HSE06 gives a Si dangling bond (backed by two Si and one O) near the interface of SiO2 on Si(001) (1.2 Å into the Si from interface 1, total charge +1, reaction: Si-H + H in a bond of the channel → bare Si + H2) (remark: one path at one site in one model; the reactants have a lower arrangement; this method missed its lab check) a relative energy of the initial configuration (zero: isolated neutral dangling bond + gaseous H2 + hole at the top of the Si valence band) of -0.71 eV.